Calculated properties

the gas-phase oxidative addition CoH(PF3)3 + CH3CH2I → CoH(C2H5)I(PF3)3 was studied in ωB97M-V//ωB97X-D3(BJ), where its Eckart tunnelling correction κ for the highest-energy TS at 100 °C equals 1.1, its Eckart tunnelling correction κ for the highest-energy TS at 200 °C equals 1.1, its Eckart tunnelling correction κ for the highest-energy TS at 300 °C equals 1.1 and its Eckart tunnelling correction κ for the highest-energy TS at 400 °C equals 1.